Q: What does LDA give for SnGe3C8 (P3m1)?
A: The near-Fermi-level density of states (DOS, window half-width ≈ 0.4 eV) is 0.082 states/eV per atom.

Q: What does r²SCAN+D3(BJ)-ATM give for Zr3O (R-3c)?
A: The near-Fermi-level density of states (DOS, window half-width ≈ 0.4 eV) is 0.520 states/eV per atom.

Q: What does HSE06 give for Na2N2Cl (No. 12)?
A: The near-Fermi-level density of states (DOS, window half-width ≈ 0.4 eV) is 0.278 states/eV per atom.

Task: estimate the LDA result for Ru4Al3Ge (No. 229).
Answer: near-Fermi-level density of states (DOS, window half-width ≈ 0.4 eV) 0.609 states/eV per atom, VRH shear modulus G 119.8 GPa, VRH Young's modulus 308.5 GPa, highest Γ-point phonon frequency of the simulation cell 364.5 cm^-1, enthalpy of mixing ΔH_mix from the Pm-3m end members RuAl and RuGe -37.84 meV/atom and Poisson's ratio (Hill) 0.288

Task: estimate the HISS result for Sc2Au2CuAg (No. 139).
Answer: near-Fermi-level density of states (DOS, window half-width ≈ 0.4 eV) 0.270 states/eV per atom and enthalpy of mixing ΔH_mix from the P4/mmm end members ScAuAg and ScAuCu 12.26 meV/atom

Q: What does sX-LDA give for SnGeSi4 (No. 156) (uniaxial [0001] strain of +1.6%)?
A: The near-Fermi-level density of states (DOS, window half-width ≈ 0.4 eV) is 0.086 states/eV per atom.

Q: What does LDA give for Mn8BC3 (No. 89)?
A: The near-Fermi-level density of states (DOS, window half-width ≈ 0.4 eV) is 1.132 states/eV per atom.

Task: estimate the HSE06 result for ScIn2Te2S2 (No. 8).
Answer: near-Fermi-level density of states (DOS, window half-width ≈ 0.4 eV) 0.243 states/eV per atom and enthalpy of mixing ΔH_mix from the C2/m end members Sc3Te2S2 and In3Te2S2 23.59 meV/atom